DFT results

ωB97M-V//ωB97X-D3(BJ) predicts that the unimolecular gas-phase decomposition of GaCl2(NC4H8) to GaCl2 + NC4H8 (ligand: pyrrolidino) (remark: not checked against measurements) has a bond dissociation energy at 0 K of 3.07 eV.
B2GP-PLYP-D3(BJ)//ωB97X-D3(BJ) gives the gas-phase dissociation GaCl3(NHMe2) → GaCl3 + HNMe2 (remark: not checked against measurements) a bond dissociation energy at 0 K of 1.69 eV.
r2SCAN-D4//ωB97X-D3(BJ) predicts that the gas-phase dissociation ZnMe(SiMe3) → Zn(SiMe3) + CH3 (remark: not checked against measurements) has a bond dissociation energy at 0 K of 2.76 eV.
CCSD(T)//ωB97X-D3(BJ) gives the gas-phase dissociation MeNO2 → NO2 + CH3 (parent molecule: nitromethane) (remark: not checked against measurements) a bond dissociation energy at 0 K of 2.54 eV.
ωB97M-V//ωB97X-D3(BJ) predicts that the gas-phase dissociation Nb(NtBu)H2 → NbH2 + NtBu (remark: not checked against measurements; unsure, as CCSD(T) disagrees) has a bond dissociation energy at 0 K of 5.52 eV.
CCSD(T)//ωB97X-D3(BJ) predicts that the gas-phase dissociation CrBr4 → CrBr3 + Br (remark: not checked against measurements; some of this molecule's thresholds have a large triples correction) has a bond dissociation energy at 0 K of 2.04 eV.
B2GP-PLYP-D3(BJ)//ωB97X-D3(BJ) predicts that the gas-phase dissociation Co(allyl)(CO) → Co(allyl) + CO (remark: not checked against measurements) has a bond dissociation energy at 0 K of 2.09 eV.
r2SCAN-D4//ωB97X-D3(BJ) predicts that the reaction TeO2Cl(g) → TeO2(g) + Cl(g) (remark: not checked against measurements) has a bond dissociation energy at 0 K of 1.40 eV.
PBE0-D3(BJ)//ωB97X-D3(BJ) gives the gas-phase dissociation TiCl4(NMe3) → TiCl4 + NMe3 (remark: not checked against measurements) a bond dissociation energy at 0 K of 0.70 eV.
r2SCAN-D4//ωB97X-D3(BJ) predicts that the reaction WClBr4(g) → WBr4(g) + Cl(g) (remark: not checked against measurements) has a bond dissociation energy at 0 K of 2.81 eV.
PBE0-D3(BJ)//ωB97X-D3(BJ) gives the gas-phase dissociation SiCl(NMe2) → SiCl + NMe2 (remark: not checked against measurements) a bond dissociation energy at 0 K of 3.90 eV.
r2SCAN-D4//ωB97X-D3(BJ) gives the reaction Ti(GeH3)Cl3(g) → Ti(GeH3)Cl2(g) + Cl(g) (remark: not checked against measurements) a bond dissociation energy at 0 K of 4.49 eV.
B2GP-PLYP-D3(BJ)//ωB97X-D3(BJ) predicts that the unimolecular gas-phase decomposition of TaCl(NH2) to TaCl + NH2 (remark: not checked against measurements; a ground state's spin is unsure; spin-contaminated) has a bond dissociation energy at 0 K of 4.67 eV.
PBE0-D3(BJ)//ωB97X-D3(BJ) gives the Bi–H bond in gas-phase BiH (remark: not checked against measurements) a bond dissociation energy at 0 K of 2.18 eV.
CCSD(T)//ωB97X-D3(BJ) predicts that the gas-phase dissociation AuCl(C2H4) → Au(C2H4) + Cl (remark: not checked against measurements) has a bond dissociation energy at 0 K of 4.44 eV.
r2SCAN-D4//ωB97X-D3(BJ) gives the gas-phase dissociation Me2S2 → CH3SSCH2 + H (parent molecule: dimethyl disulfide) (remark: not checked against measurements) a bond dissociation energy at 0 K of 3.83 eV.
ωB97M-V//ωB97X-D3(BJ) predicts that the gas-phase dissociation HfCl3(dmp) → HfCl2(dmp) + Cl (dmp: 3-dimethylaminopropyl) (remark: not checked against measurements) has a bond dissociation energy at 0 K of 5.39 eV.
ωB97M-V//ωB97X-D3(BJ) gives the gas-phase dissociation Ta(tBu)Cl4 → Ta(tBu)Cl3 + Cl (remark: not checked against measurements) a bond dissociation energy at 0 K of 3.60 eV.
r2SCAN-D4//ωB97X-D3(BJ) predicts that the reaction SiBr4(g) → SiBr3(g) + Br(g) (remark: not checked against measurements) has a bond dissociation energy at 0 K of 3.65 eV.
r2SCAN-D4//ωB97X-D3(BJ) gives the gas-phase dissociation GaMe(nPr) → Ga(nPr) + CH3 (remark: not checked against measurements) a bond dissociation energy at 0 K of 1.49 eV.
r2SCAN-D4//ωB97X-D3(BJ) gives the gas-phase dissociation SnH3(vinyl) → SnH2(vinyl) + H (remark: not checked against measurements) a bond dissociation energy at 0 K of 3.05 eV.
r2SCAN-D4//ωB97X-D3(BJ) gives the reaction AsO2Cl(g) → AsOCl(g) + O(g) (remark: not checked against measurements) a bond dissociation energy at 0 K of 2.95 eV.
ωB97M-V//ωB97X-D3(BJ) predicts that the unimolecular gas-phase decomposition of SbH2(NCO) to SbH2 + NCO (remark: not checked against measurements) has a bond dissociation energy at 0 K of 3.13 eV.
PBE0-D3(BJ)//ωB97X-D3(BJ) gives the gas-phase dissociation ZrCl(OMe) → Zr(OMe) + Cl (remark: not checked against measurements; a ground state's spin is unsure) a bond dissociation energy at 0 K of 5.32 eV.